transition-state theory on r²SCAN+rVV10 (no better than guessing on published processes) run on clean Mo(110) vs. amorphous SiO2 with 4.1 OH/nm², initial uptake of MoCl5 after the inhibitor C6H6 (100 Pa; a layer with a one-molecule gap in each cell wherever it stays), precursor at 10 Pa (remark: this method missed its lab check on sticking probabilities; first steps on ideal surfaces, not a film's selectivity; one patch of a glass that a learned potential made; the slab has a lower form; this approach missed its lab check on selectivity; uptake on Mo(110) may be too high; uptake on SiO2 may be too low) finished: orders of magnitude by which uptake on Mo(110) is faster than on SiO2 at 250 °C = 1.0, orders of magnitude by which uptake on Mo(110) is faster than on SiO2 at 400 °C = 1.8, orders of magnitude by which uptake on Mo(110) is faster than on SiO2 at 550 °C = 2.2